DFT results

Within DFT-r2SCAN, Mg2ZnO3 in Cc is found to have a Mg-projected mean phonon frequency of 363 cm⁻¹, a Zn-projected mean phonon frequency of 185 cm⁻¹ and an O-projected mean phonon frequency of 452 cm⁻¹.

Sr4Cu2Fe3O8Se2 in I4/mmm was studied in DFT-r2SCAN, where its Sr-projected mean phonon frequency equals 131 cm⁻¹, its Cu-projected mean phonon frequency equals 111 cm⁻¹, its Fe-projected mean phonon frequency equals 258 cm⁻¹, its O-projected mean phonon frequency equals 365 cm⁻¹ and its Se-projected mean phonon frequency equals 142 cm⁻¹.

Cu2HgGeSe3S in Cm was studied in DFT-r2SCAN, where its ⟨ω_ph⟩ equals 150 cm⁻¹, its Θ_D from the first moment of the phonon DOS equals 288 K, its maximum phonon gap equals 45 cm⁻¹, its zero-point vibrational energy equals 27.9 meV/atom and its c_V(298 K) equals 0.282 kJ/(kg K).

Within DFT-r2SCAN, NaAl(AsO4)F in C2/c is found to have a Na-projected mean phonon frequency of 198 cm⁻¹, an Al-projected mean phonon frequency of 422 cm⁻¹, an As-projected mean phonon frequency of 346 cm⁻¹, an O-projected mean phonon frequency of 494 cm⁻¹ and a F-projected mean phonon frequency of 362 cm⁻¹.

PdPtS2 in Pmmm was studied in DFT-r2SCAN, where its ⟨ω_ph⟩ equals 243 cm⁻¹, its Θ_D from the first moment of the phonon DOS equals 465 K, its maximum phonon gap equals 72 cm⁻¹, its zero-point vibrational energy equals 45.1 meV/atom and its c_V(298 K) equals 0.238 kJ/(kg K).

Within r2SCAN+rVV10, Cu2MnGeTe4 in I-42m is found to have a ⟨ω_ph⟩ of 130 cm⁻¹, a Θ_D from the first moment of the phonon DOS of 250 K, a maximum phonon gap of 10 cm⁻¹, a zero-point vibrational energy of 24.2 meV/atom and a c_V(298 K) of 0.251 kJ/(kg K).

Within r2SCAN+U, Gd3MoO7 in P212121 is found to have a Gd-projected mean phonon frequency of 132 cm⁻¹, a Mo-projected mean phonon frequency of 263 cm⁻¹ and an O-projected mean phonon frequency of 404 cm⁻¹.

PdF2-type MgF2 was studied in DFT-r2SCAN, where its Mg-projected mean phonon frequency equals 326 cm⁻¹ and its F-projected mean phonon frequency equals 319 cm⁻¹.

K2CuTaSe4 in Fddd was studied in r2SCAN+rVV10, where its K-projected mean phonon frequency equals 92 cm⁻¹, its Cu-projected mean phonon frequency equals 131 cm⁻¹, its Ta-projected mean phonon frequency equals 159 cm⁻¹ and its Se-projected mean phonon frequency equals 140 cm⁻¹.

SrPdCd2 in Cmcm was studied in DFT-r2SCAN, where its Sr-projected mean phonon frequency equals 102 cm⁻¹, its Pd-projected mean phonon frequency equals 101 cm⁻¹ and its Cd-projected mean phonon frequency equals 89 cm⁻¹.

Sr2CaSe3 in P-3m1 was studied in r2SCAN+rVV10, where its Sr-projected mean phonon frequency equals 120 cm⁻¹, its Ca-projected mean phonon frequency equals 168 cm⁻¹ and its Se-projected mean phonon frequency equals 126 cm⁻¹.

Within DFT-r2SCAN, arsenopyrite-type RuSbTe in P21/c is found to have a Ru-projected mean phonon frequency of 198 cm⁻¹, a Sb-projected mean phonon frequency of 144 cm⁻¹ and a Te-projected mean phonon frequency of 155 cm⁻¹.

Mg3N2 in Ia-3 was studied in DFT-r2SCAN, where its Mg-projected mean phonon frequency equals 334 cm⁻¹ and its N-projected mean phonon frequency equals 482 cm⁻¹.

Within r2SCAN+rVV10, Mo2Te3Se in P3m1 is found to have a Mo-projected mean phonon frequency of 210 cm⁻¹, a Te-projected mean phonon frequency of 139 cm⁻¹ and a Se-projected mean phonon frequency of 177 cm⁻¹.

Within DFT-r2SCAN, SrMg2MoN4 in Pmn21 is found to have a Sr-projected mean phonon frequency of 140 cm⁻¹, a Mg-projected mean phonon frequency of 306 cm⁻¹, a Mo-projected mean phonon frequency of 285 cm⁻¹ and a N-projected mean phonon frequency of 507 cm⁻¹.

A15 Nb3Si in Pm-3n was studied in DFT-r2SCAN, where its Nb-projected mean phonon frequency equals 147 cm⁻¹ and its Si-projected mean phonon frequency equals 256 cm⁻¹.

orthorhombic CuGeO3 was studied in r2SCAN+rVV10, where its Cu-projected mean phonon frequency equals 212 cm⁻¹, its Ge-projected mean phonon frequency equals 293 cm⁻¹ and its O-projected mean phonon frequency equals 483 cm⁻¹.

Within DFT-r2SCAN, Sr2ThH8 in Immm is found to have a Sr-projected mean phonon frequency of 123 cm⁻¹, a Th-projected mean phonon frequency of 108 cm⁻¹ and a H-projected mean phonon frequency of 880 cm⁻¹.

Mg14ZnCoO16 in P4/mmm was studied in r2SCAN+U, where its Mg-projected mean phonon frequency equals 348 cm⁻¹, its Zn-projected mean phonon frequency equals 186 cm⁻¹, its Co-projected mean phonon frequency equals 225 cm⁻¹ and its O-projected mean phonon frequency equals 442 cm⁻¹.

LaCr4Se8 in R-3m was studied in DFT-r2SCAN, where its La-projected mean phonon frequency equals 88 cm⁻¹, its Cr-projected mean phonon frequency equals 199 cm⁻¹ and its Se-projected mean phonon frequency equals 142 cm⁻¹.

Within DFT-r2SCAN, KTb2CuS4 in Cmcm is found to have a K-projected mean phonon frequency of 120 cm⁻¹, a Tb-projected mean phonon frequency of 108 cm⁻¹, a Cu-projected mean phonon frequency of 119 cm⁻¹ and a S-projected mean phonon frequency of 235 cm⁻¹.

Ba5SnTe6 in C2/m was studied in r2SCAN+rVV10, where its Ba-projected mean phonon frequency equals 82 cm⁻¹, its Sn-projected mean phonon frequency equals 55 cm⁻¹ and its Te-projected mean phonon frequency equals 81 cm⁻¹.

MnFe2Co3 in P4/mmm was studied in DFT-r2SCAN, where its Mn-projected mean phonon frequency equals 237 cm⁻¹, its Fe-projected mean phonon frequency equals 241 cm⁻¹ and its Co-projected mean phonon frequency equals 232 cm⁻¹.

Sr2FeAl3O8 in P21 was studied in r2SCAN+U, where its Sr-projected mean phonon frequency equals 126 cm⁻¹, its Fe-projected mean phonon frequency equals 287 cm⁻¹, its Al-projected mean phonon frequency equals 483 cm⁻¹ and its O-projected mean phonon frequency equals 454 cm⁻¹.

Within DFT-r2SCAN, A15 Zr3Au is found to have a Zr-projected mean phonon frequency of 143 cm⁻¹ and an Au-projected mean phonon frequency of 88 cm⁻¹.

kagome CoSn was studied in DFT-r2SCAN, where its Co-projected mean phonon frequency equals 187 cm⁻¹ and its Sn-projected mean phonon frequency equals 132 cm⁻¹.

Mg2ScMoO6 in P1 was studied in r2SCAN+U, where its Mg-projected mean phonon frequency equals 320 cm⁻¹, its Sc-projected mean phonon frequency equals 286 cm⁻¹, its Mo-projected mean phonon frequency equals 257 cm⁻¹ and its O-projected mean phonon frequency equals 436 cm⁻¹.

BaCo3(P2O7)2 in P21/c was studied in r2SCAN+U, where its Ba-projected mean phonon frequency equals 99 cm⁻¹, its Co-projected mean phonon frequency equals 192 cm⁻¹, its P-projected mean phonon frequency equals 640 cm⁻¹ and its O-projected mean phonon frequency equals 520 cm⁻¹.

Within DFT-r2SCAN, K2TiF6 in P-3m1 is found to have a K-projected mean phonon frequency of 116 cm⁻¹, a Ti-projected mean phonon frequency of 364 cm⁻¹ and a F-projected mean phonon frequency of 279 cm⁻¹.

olivine-type NaGdGeO4 was studied in DFT-r2SCAN, where its Na-projected mean phonon frequency equals 197 cm⁻¹, its Gd-projected mean phonon frequency equals 136 cm⁻¹, its Ge-projected mean phonon frequency equals 297 cm⁻¹ and its O-projected mean phonon frequency equals 432 cm⁻¹.

TlBe2(BO3)F2 in R32 was studied in DFT-r2SCAN, where its Tl-projected mean phonon frequency equals 44 cm⁻¹, its Be-projected mean phonon frequency equals 699 cm⁻¹, its B-projected mean phonon frequency equals 936 cm⁻¹, its O-projected mean phonon frequency equals 572 cm⁻¹ and its F-projected mean phonon frequency equals 258 cm⁻¹.

BaAl2Sb2O7 in R32 was studied in DFT-r2SCAN, where its Ba-projected mean phonon frequency equals 84 cm⁻¹, its Al-projected mean phonon frequency equals 484 cm⁻¹, its Sb-projected mean phonon frequency equals 167 cm⁻¹ and its O-projected mean phonon frequency equals 445 cm⁻¹.